DFT results

Crystal  Symmetry  Functional  Volume [Å³/atom]
ScAlTa2O8  No. 10  DFT-PBEsol  11